Crystal & Space group & Functional & Remark & Enthalpy of formation [eV per atom] \\
\hline
InSbSTe2 & Cm, no. 8 & MS1 & doubtful: it relaxed to a cell whose proportions differ from the given one's by over 8% & 0.0 \\